With a photovoltaic cell's simulation (drift-diffusion, with HSE06's gap and AMSET on r2SCAN's bands), we obtain for Zn$_{3}$BeO$_{4}$ (zinc beryllium oxide) [I-42m, No. 121] (light: 220, lifetime: 1, gap: HSE06, bands: semilocal) a PCE under a 220 nm laser of 47.2 %, an open-circuit voltage (V$_{OC}$) at a laser wavelength of 220 nm of 2.90 V, a short-circuit current per unit incident power under 220 nm laser illumination of 177 mA/W and a FF (laser, λ = 220 nm) of 92 %.